Computed values

Calculations on the reaction Hf(MeCp)(NH2)* → Hf(NH2)* + (MeCp)* on Hf/N-terminated HfN(100) with harmonic transition-state theory on r2SCAN+rVV10//rev-vdW-DF2 (remark: the same calculation in rev-vdW-DF2 missed its lab check on barriers) yield a log10(kf/s⁻¹) at 200 °C of -6.7, a log10(kf/s⁻¹) at 300 °C of -3.3, a log10(kf/s⁻¹) at 400 °C of -0.8 and a log10 of the reverse reaction rate per site in s⁻¹ at unit coverages and 300 °C of 7.3. With harmonic transition-state theory on r2SCAN+rVV10//rev-vdW-DF2, we obtain for the H-transfer step from adsorbed CH3C(CH2)OH to the Ir(100) surface, CH3C(CH2)OH* → CH3C(CH)OH* + H* (remark: the same calculation in rev-vdW-DF2 missed its lab check on barriers) a log10(kf/s⁻¹) at 200 °C of 11.1, a log10(kf/s⁻¹) at 300 °C of 11.4, a log10(kf/s⁻¹) at 400 °C of 11.6, a log10 of the reverse reaction rate per site in s⁻¹ at unit coverages and 300 °C of 6.8 and a log10 of the reaction probability per gas-surface collision at 300 °C of 0.0. Calculations on bond cleavage in SiHCl3* forming SiHCl2* + Cl* on Si-terminated tetragonal MoSi2(112) after preadsorption of 8.1 Cl atoms nm⁻² (surface cell area 1.24 nm²) with harmonic transition-state theory on optB88-vdW//rev-vdW-DF2 (remark: the same calculation in rev-vdW-DF2 missed its lab check on clean surfaces' barriers; the surface itself rearranges; the layer has a lower arrangement that the search missed; the layer rearranges into a higher form than its reference, and a lower one may exist; may include a further rebuilding of the surface) yield a log10(kf/s⁻¹) at 200 °C of -17.6, a log10(kf/s⁻¹) at 300 °C of -12.4 and a log10(kf/s⁻¹) at 400 °C of -8.8. Calculations on the reaction (CH3)3CNH2* → (CH3)3CNH* + H* on Mo(110) precovered with 10.7 CO per nm² (1.12 nm² cell) with harmonic transition-state theory on r2SCAN+rVV10//rev-vdW-DF2 (remark: the same calculation in rev-vdW-DF2 missed its lab check on clean surfaces' barriers; may be too fast, as any rise to the separated fragments isn't counted) yield a log10(kf/s⁻¹) at 200 °C of 2.4, a log10(kf/s⁻¹) at 300 °C of 3.8, a log10(kf/s⁻¹) at 400 °C of 4.8 and a log10 of the reactive sticking coefficient at 300 °C, neglecting site blocking by the layer of -8.8. Calculations on the dissociation of adsorbed SiHCl3 into adsorbed SiHCl2 and adsorbed Cl on the Si-terminated (111) surface of CoSi2 precovered with 3.4 ethylcyclopentadienyl (EtCp) per nm² (surface cell area 1.49 nm²) with harmonic transition-state theory on optB88-vdW//rev-vdW-DF2 (remark: the same calculation in rev-vdW-DF2 missed its lab check on clean surfaces' barriers; the layer has a lower arrangement that the search missed; the barrier may be too high, as the path starts above the reactants' lowest state; the barrier may be too low, as DFT didn't follow the whole path) yield a log10(kf/s⁻¹) at 200 °C of -4.3, a log10(kf/s⁻¹) at 300 °C of -1.3, a log10(kf/s⁻¹) at 400 °C of 0.8 and a log10 of the reactive sticking coefficient at 300 °C, neglecting site blocking by the layer of -12.6. With harmonic transition-state theory on RPBE//rev-vdW-DF2, we obtain for the reaction CH3CH2I* → C2H5* + I* on Ru(0001) precovered with 1.3 hfac per nm² (1.59 nm² cell, hfac: hexafluoroacetylacetonate) (remark: further bonds break past the saddle) a log10(kf/s⁻¹) at 200 °C of 10.8, a log10(kf/s⁻¹) at 300 °C of 11.1, a log10(kf/s⁻¹) at 400 °C of 11.4 and a log10 of the reverse reaction rate per site in s⁻¹ at unit coverages and 300 °C of 1.8. With harmonic transition-state theory on RPBE//rev-vdW-DF2, we obtain for the reaction AlH2(Me-amd)* → AlH2* + Me-amd* on Al-terminated NiAl(100) (Me-amd: N,N'-dimethylacetamidinate) (remark: the barrier may be far too high, as the path may not begin at the reactant's lowest pose) a log10(kf/s⁻¹) at 200 °C of 8.0, a log10(kf/s⁻¹) at 300 °C of 9.1, a log10(kf/s⁻¹) at 400 °C of 9.9, a log10 of the reverse reaction rate per site in s⁻¹ at unit coverages and 300 °C of 7.3 and a log10 of the reaction probability per gas-surface collision at 300 °C of 0.0. Calculations on the reaction N2H4* → NH2NH* + H* on Rh(111) precovered with 2.5 Me-amd per nm² (1.57 nm² cell, Me-amd: N,N'-dimethylacetamidinate) with harmonic transition-state theory on optB88-vdW//rev-vdW-DF2 (remark: the same calculation in rev-vdW-DF2 missed its lab check on clean surfaces' barriers) yield a log10(kf/s⁻¹) at 200 °C of 5.6, a log10(kf/s⁻¹) at 300 °C of 6.8, a log10(kf/s⁻¹) at 400 °C of 7.7 and a log10 of the reverse reaction rate per site in s⁻¹ at unit coverages and 300 °C of 4.0.